## monoclinic ZrO2 (P21/c), vacancy of O next to interstitial H, charge -2, spin 1/2, on the O site with 4 Zr at a mean 2.21 Å, about C1 symmetry, nucleus: Zr with 6 O at 2.11 to 2.29 Å, with the most spin
DD-PBE0 on HSE06 geometries results
remark: not checked against measurements
quadrupole coupling eQVzz/h of ⁹¹Zr: -29.1 MHz

## ordered Hf0.5Zr0.5O2 (Pc, No. 7), vacancy–vacancy complex (V(Hf)–V(O)), polar orthorhombic phase, Hf and Zr in alternate (001) planes, charge -3, spin 1/2, on the O site with 2 Hf and 1 Zr at a mean 2.11 Å, about C1 symmetry, nucleus: Zr with 7 O at 2.04 to 2.28 Å, 3.55 Å from the atom with the most spin
DFT-HSE06 results
remark: not checked against measurements
quadrupole coupling eQVzz/h of ⁹¹Zr: 22.0 MHz
field-gradient asymmetry η: 0.77